crystal  space group  theory  static dielectric constant κ
Nd2MgRuO6  P21/c  r²SCAN and HSE06  17.1